RPBE//rev-vdW-DF2 gives the dissociation of adsorbed CoH(PF3)4 into adsorbed CoH(PF3)3 and PF3 on the Co/Si-terminated CoSi(100) surface bearing 5.1 CH3 per nm² (slab cell with a surface area of 1.56 nm²) (remark: it may split as it lands; only an estimate, as no saddle converged; the reactant is unbound in this method, so this means little) a transition-state energy relative to the adsorbed reactant of 3.23 eV. optB88-vdW//rev-vdW-DF2 predicts that the reaction Ru(tmm)(CO)3* → Ru(tmm)(CO)2* + CO* on Ru(10-15) precovered with 8.9 NH per nm² (1.69 nm² cell, tmm: trimethylenemethane) (remark: the same calculation in rev-vdW-DF2 missed its lab check on clean surfaces' barriers) has a transition-state energy relative to the adsorbed reactant of 0.19 eV and an E_TS relative to the gas-phase reactant of -1.65 eV. RPBE//rev-vdW-DF2 gives the reaction CH* → C* + H* on Si/Ti-terminated Ti5Si3(0001) (remark: the program warned about an electronic state) a transition-state energy relative to the adsorbed reactant of 1.03 eV. rev-vdW-DF2 gives the reaction Ru(tmm)* → Ru(CH2C(CH)CH2)* + H* on Al/Ru-terminated RuAl(110) (tmm: trimethylenemethane) (remark: this method missed its lab check) a transition-state energy relative to the adsorbed reactant of 0.28 eV. r²SCAN+rVV10//rev-vdW-DF2 gives the reaction Ni(CH3N(CH3)CH2CHN(CH3)CH3)Cl2* → NiCl2* + CH3N(CH3)CH2CHN(CH3)CH3* on Ni/Si-terminated NiSi(010) (axes b < a < c) (remark: the same calculation in rev-vdW-DF2 missed its lab check; further bonds break past the saddle) a transition-state energy relative to the adsorbed reactant of 0.17 eV. RPBE//rev-vdW-DF2 predicts that the MoF5* → MoF4* + F* step on Mo3Si(110) with Si termination and 14.8 F per nm² preadsorbed (slab cell with a surface area of 1.35 nm²) (remark: the surface itself rearranges; an adsorbed state may be short-lived; the layer has a lower arrangement that the search missed; the layer rearranges into a higher form than its reference, and a lower one may exist; may include a further rebuilding of the surface; only an estimate, as no saddle converged; the reactant is unbound in this method, so this means little) has a transition-state energy relative to the adsorbed reactant of 2.53 eV. rev-vdW-DF2 predicts that the reaction cyclo[CH(SiCl3)CHCHCHCH]* → cyclo[CH(SiCl2)CHCHCHCH]* + Cl* on Si-terminated HfSi(210) (axes b < c < a) (remark: this method missed its lab check) has a transition-state energy relative to the adsorbed reactant of 0.33 eV and an E_TS relative to the gas-phase reactant of -0.83 eV. r²SCAN+rVV10//rev-vdW-DF2 predicts that CH3NC(CH3)NCH2_ads → CH3NC(CH3)NCH_ads + H_ads on aluminum-terminated NiAl(100) (remark: the same calculation in rev-vdW-DF2 missed its lab check) has a transition-state energy relative to the adsorbed reactant of 1.15 eV and an E_TS relative to the gas-phase reactant of -3.42 eV. r²SCAN+rVV10//rev-vdW-DF2 predicts that the reaction Ir(MeCp)(chd)* → Ir(cyclo[C(CH2)CHCHCHCH])(chd)* + H* on Ir(100) (chd: 1,3-cyclohexadiene) (remark: the same calculation in rev-vdW-DF2 missed its lab check; an adsorbate's ring lies on the surface, and has nearly left its metal) has a transition-state energy relative to the adsorbed reactant of 0.74 eV. r²SCAN+rVV10//rev-vdW-DF2 gives the decomposition of surface-bound SiH3N(CH3)2 to surface-bound SiH2N(CH3)2 and H on Si-terminated IrSi(011) (b < a < c) bearing an Ir precoverage of 19.1 per nm² (slab cell with a surface area of 1.57 nm²) (remark: the same calculation in rev-vdW-DF2 missed its lab check on clean surfaces' barriers; it may split as it lands; the saddle is mainly another motion than the bond's breaking) a transition-state energy relative to the adsorbed reactant of 0.06 eV. r²SCAN+rVV10//rev-vdW-DF2 gives SiH2I2* → SiHI2* + H* on Br-precovered, Si-terminated tetragonal MoSi2(112) (6.5 Br/nm²) (slab cell with a surface area of 1.24 nm²) (remark: the same calculation in rev-vdW-DF2 missed its lab check on clean surfaces' barriers; the surface itself rearranges; the layer has a lower arrangement that the search missed; the layer rearranges into a higher form than its reference, and a lower one may exist) a transition-state energy relative to the adsorbed reactant of 1.52 eV. r²SCAN+rVV10//rev-vdW-DF2 predicts that the Al(C2H5)2Cl* → Al(C2H5)2* + Cl* step on Al-terminated D0₂₃-ZrAl3(110) (remark: the same calculation in rev-vdW-DF2 missed its lab check; a reactant or product has no intact minimum) has a transition-state energy relative to the adsorbed reactant of 0.15 eV and an E_TS relative to the gas-phase reactant of -1.61 eV. RPBE//rev-vdW-DF2 gives formation of cyclo[CH(Si)CHCHCHCH]* and I* from cyclo[CH(SiI)CHCHCHCH]* on the CoSi2(110) facet with Co/Si termination (remark: the top lies below the separated reactants or products) a transition-state energy relative to the adsorbed reactant of -0.09 eV. rev-vdW-DF2 gives the reaction SiH3CH3* → CH3* + SiH3* on Si-terminated PtSi(011) (axes b < a < c) precovered with 6.3 Cl per nm² (slab cell with a surface area of 1.58 nm²) (remark: this method missed its lab check on clean surfaces' barriers; the surface itself rearranges; only an estimate, as no saddle converged) a transition-state energy relative to the adsorbed reactant of 2.08 eV and a reverse barrier referenced to the products adsorbed separately of 1.69 eV. rev-vdW-DF2 gives the reaction Cu(CH3N(CH3)CH2C(CH3)O)(dmap)* → Cu(dmap)* + CH3N(CH3)CH2C(CH3)O* on Al/Cu-terminated θ-CuAl2(101) (dmap: 1-dimethylamino-2-propoxide) (remark: this method missed its lab check; a bond is so stretched that an adsorbate may be little more than its pieces) a transition-state energy relative to the adsorbed reactant of 0.32 eV. r²SCAN+rVV10//rev-vdW-DF2 predicts that the reaction Pt(CH3)2(cod)* → Pt(CH2)(CH3)(cod)* + H* on Pt(111) (cod: 1,5-cyclooctadiene) (remark: the same calculation in rev-vdW-DF2 missed its lab check; it probably has a faster way to split) has a transition-state energy relative to the adsorbed reactant of 0.72 eV and an E_TS relative to the gas-phase reactant of -1.95 eV.